According to PET-OMat-S (machine-learned potential), Cd substituting for Au in LaAuCu4 (F-43m) (1 in 4) has a substitution energy E_sub of 0.47 eV.
At the DFT-HSE06 level, a Zn_Au center (next to 2 Si) in Ba2Au3Si (Pmm2, no. 25) (site fraction 1/12) shows a substitution energy E_sub of 0.60 eV.
According to r2SCAN+SOC, Zr substituting for Nb (site 2 of 2) in Ta3Nb2Mo2P7 (P3m1) (1 in 6) (remark: doubtful: it includes the strain energy of another functional's geometry) has a substitution energy E_sub of -0.29 eV.
According to DFT-HSE06, an Au_Ca center in rock-salt calcia (Fm-3m, no. 225) (site fraction 1/16) (remark: doubtful: it includes the strain energy of another functional's geometry) has a substitution energy E_sub of 7.66 eV.
According to DFT-r2SCAN, an Al_Ge center in ScAgGe (P-6m2, no. 187) (site fraction 1/12) has a substitution energy E_sub of 0.12 eV.
According to SCAN+rVV10, W substituting for Zr in ZrSi2 (C2/c) (1 in 10) (remark: doubtful: it includes the strain energy of another functional's geometry) has a substitution energy E_sub of 3.04 eV.
According to SevenNet-l3i5 (machine-learned potential), a Ge_Si center (3-fold site) in Ca2RuSi2 (C2/m, no. 12) (site fraction 1/12) has a substitution energy E_sub of 0.20 eV.
At the DFT-HSE06 level, Fe substituting for Ir (next to 6 Al, 4 Ir, 2 Ru and 2 Ti) in Ti2Ru3Ir3Al4 (Imm2) (1 in 6) shows a substitution energy E_sub of 2.75 eV.
According to DFT-HSE06, Mg substituting for In (next to 2 As and 2 P) in In3PAsSb (P-4m2) (1 in 12) (remark: doubtful: it includes the strain energy of another functional's geometry) has a substitution energy E_sub of 0.20 eV.
According to r2SCAN+SOC, a Ti_Ta center in Ta2Co (I4/mcm, no. 140) (site fraction 1/16) has a substitution energy E_sub of 0.08 eV.
At the MACE-MPA-0 (machine-learned potential) level, a Li_Zn center in HgZnS2 (I-42d, no. 122) (site fraction 1/8) shows a substitution energy E_sub of -0.25 eV.
At the rev-vdW-DF2 level, a Cd_Au center in SrAuSi (P-6m2, no. 187) (site fraction 1/8) (remark: doubtful: it includes the strain energy of another functional's geometry) shows a substitution energy E_sub of 1.04 eV.